Q: What does r2SCAN give for VPtAl2 [P4/mmm]?
A: The mean net atomic charge of V from Bader analysis is 0.49 e, the mean net atomic charge of Pt from Bader analysis is -3.04 e and the mean net atomic charge of Al from Bader analysis is 1.28 e.

Q: What does r2SCAN give for La<sub>2</sub>Pt<sub>2</sub>Si [No. 71]?
A: The mean net atomic charge of La from Bader analysis is 1.47 e, the mean net atomic charge of Pt from Bader analysis is -1.29 e and the mean net atomic charge of Si from Bader analysis is -0.35 e.

Q: What does r2SCAN give for TiIrAu [No. 12]?
A: The free-carrier plasma frequency is 3.62 eV, the √⟨v_F²⟩ is 3.89 ×10⁵ m/s, the bulk resistivity × electron mean free path is 15.8 ×10⁻¹⁶ Ω m², the ħω_p,min is 3.06 eV, the largest intraband plasma frequency is 3.88 eV and the ρλ product along the best axis is 14.3 ×10⁻¹⁶ Ω m².

Q: What does r2SCAN+SOC give for PdSe<sub>2</sub>S<sub>4</sub>Cl<sub>2</sub> [No. 2]?
A: The hole-band spin splitting is 0.00 meV, the valence-band spin-splitting strength α<sub>v</sub> is 0.00 eV Å, the spin-orbit-induced spin splitting in the conduction band is 0.00 meV and the spin-splitting coefficient α<sub>CB</sub> is 0.00 eV Å.

As measured, NaAlSi2O6 (C2/c) has a refractive index of 1.66 (jadeite, at 589 nm, mean index) and a size of the birefringence of 0.013 (jadeite, at 589 nm).
Task: estimate the r2SCAN shifted to the HSE06 gap result for jadeite (NaAlSi2O6) [C2/c].
Answer: n(0) 1.62, high-frequency relative permittivity 2.64, index of refraction n for 589 nm light 1.63, long-wavelength birefringence 0.010, Δn at 589 nm 0.011 and Abbe number (ν<sub>d</sub>) 87

Q: What does r2SCAN give for Fe<sub>6</sub>RhIr [No. 123]?
A: The number of electrons in occupied 3d states per Fe atom is 6.7, the iron 3d band centre (filled states only, Fermi level at zero) is -2.76 eV, the number of electrons in occupied 4d states per Rh atom is 8.4, the rhodium 4d band centre (filled states only, Fermi level at zero) is -3.20 eV, the number of electrons in occupied 5d states per Ir atom is 8.1 and the iridium 5d band centre (filled states only, Fermi level at zero) is -3.37 eV.

Task: estimate the r2SCAN result for Zr<sub>3</sub>RuCu [No. 63].
Answer: σ<sub>abs</sub>/V for a small spherical nanoparticle in water at λ = 400–700 nm 14 μm²/μm³ and σ<sub>abs</sub>/V for a small spherical nanoparticle in water at λ = 700–1350 nm 4.1 μm²/μm³

Q: What does r2SCAN+rVV10 give for Ag<sub>2</sub>ZnSiTe<sub>4</sub> [No. 121]?
A: The G-modulus is 15.9 GPa, the Young's modulus (Y) is 43.2 GPa, the Poisson's ratio (μ) is 0.36, the volumetric mass density is 5.78 g/cm^3, the bulk modulus (K) is 50.1 GPa and the Ranganathan–Ostoja-Starzewski anisotropy index is 0.70.